First-principles data

Task: estimate the r2SCAN result for BeZn3S4 (space group #115).
Answer: formation energy -1.02 eV/atom

Q: What does r2SCAN+U give for W2V2O11 (space group #62) (spin polarization neglected)?
A: The formation energy is -2.22 eV/atom.

Q: What does HSE06 give for SnGa2BaO6 (space group #176)?
A: The formation energy is -2.09 eV/atom.

Task: estimate the r2SCAN+rVV10 result for NbNa2Se3 (space group #12).
Answer: formation energy -1.14 eV/atom

Q: What does r2SCAN+rVV10 give for BeS (space group P42/mnm)?
A: The formation energy is -1.17 eV/atom.
Experiment gives BeS (zincblende, F-43m) a formation enthalpy of -56 kcal/mol (298.15 K, solution calorimetry).

Q: What does r2SCAN give for WSb6O12 (space group R-3)?
A: The formation energy is -1.57 eV/atom.

Task: estimate the r2SCAN+U result for MgNb3O5 (space group P-1).
Answer: formation energy -2.54 eV/atom

Q: What does r2SCAN+U+rVV10 give for TaFeCa2O6 (space group #146)?
A: The formation energy is -3.00 eV/atom.

Task: estimate the r2SCAN result for Au3PdNa4 (space group #229).
Answer: formation energy -0.18 eV/atom

Task: estimate the r2SCAN result for Ba2SrAu2Al2O5 (space group I212121).
Answer: formation energy -2.55 eV/atom

Q: What does r2SCAN give for W3Y2O12 (space group #2)?
A: The formation energy is -2.85 eV/atom.
In experiments on W3Y2O12 (Pbcn), the formation enthalpy is -4740 kJ/mol.

Q: What does rev-vdW-DF2 give for Ge2Si2BrCl (space group #164)?
A: The formation energy is -0.39 eV/atom.